First-principles data

In$_4$Ga$_2$AlP$_7$ [R3m] by DFT-PBEsol (remark: doubtful: it relaxed to a cell whose proportions differ from the given one's by over 8%) → calculated widest gap near the Fermi level 0.722 eV, calculated gap between filled and empty levels 0.722 eV
Sn$_4$GeTe$_5$ [C2/m], neutral Li in an interstitial position (Li$_{\mathrm{i}}$), supercell size: 30 atoms by DFT-HSE06 → calculated widest gap near the Fermi level 0.202 eV, calculated gap between filled and empty levels 0.000 eV
LaLuCu$_2$O$_2$Se$_2$ [P4mm], F replacing O (F$_{\mathrm{O}}$), substitution level 1/8 by DFT-PBEsol → calculated widest gap near the Fermi level 1.069 eV, calculated gap between filled and empty levels 0.000 eV
rhombohedral KNbO$_3$ [R3m], Zn replacing Nb (Zn$_{\mathrm{Nb}}$), substitution level 1/7 by HSEsol → calculated widest gap near the Fermi level 3.079 eV, calculated gap between filled and empty levels 0.339 eV, net spin moment of the cell 3 μB, largest spin moment on one atom 0.410 μB